formula	symmetry	functional	computed E<sub>g</sub> [eV]
ZnCaAsBr	#166	hybrid DFT (HSE06)	1.7
ZrTi3N4	Pm-3m	hybrid DFT (HSE06)	0.0
Ga<sub>2</sub>Cu<sub>2</sub>PtNi<sub>2</sub>	#12	DFT (r2SCAN)	0.0
InCuAu<sub>2</sub>	#59	hybrid DFT (HSE06)	0.0